At the HSE level, ZrIr$_{2}$Co (P4/mmm) shows a ΔE$_{f}$ of -0.50 eV atom⁻¹. According to rev-vdW-DF2, HfZr$_{2}$TaSe$_{8}$ (P2/m) has a ΔE$_{f}$ of -1.20 eV atom⁻¹. At the GAM level, A15 Ti$_{3}$Ir shows a ΔE$_{f}$ of -0.41 eV atom⁻¹. According to MS1, Y$_{2}$ZnAl (P4/mmm) has a ΔE$_{f}$ of -0.43 eV atom⁻¹. At the DFT-LDA level, Tl$_{2}$CuNiCl$_{6}$ (P$\bar{3}$m1) (remark: doubtful) shows a ΔE$_{f}$ of -0.92 eV atom⁻¹. According to PET-MAD-S 1.6 (machine-learned potential), Ti$_{2}$TaIr (P4$_{2}$/mmc) has a ΔE$_{f}$ of -0.58 eV atom⁻¹. According to SevenNet-l3i5 (machine-learned potential), Ba$_{7}$Y$_{3}$O$_{2}$ (Cmmm) has a ΔE$_{f}$ of -0.64 eV atom⁻¹. According to HSE, Fe$_{5}$Co$_{2}$Pd (R3m) has a ΔE$_{f}$ of -0.18 eV atom⁻¹. At the PET-OMat-S (machine-learned potential) level, TaNbNi$_{4}$ (P$\bar{3}$m1) shows a ΔE$_{f}$ of -0.21 eV atom⁻¹. At the r²SCAN level, TiPtGe (P$\bar{4}$3m) shows a ΔE$_{f}$ of -0.65 eV atom⁻¹. According to TM, Ta2Ru4NiRh (P4/mmm) (remark: doubtful: it includes the strain energy of another functional's geometry) has a ΔE$_{f}$ of -0.30 eV atom⁻¹. According to HSE, Ni$_{2}$AgAl$_{3}$ (P3m1) has a ΔE$_{f}$ of -0.20 eV atom⁻¹.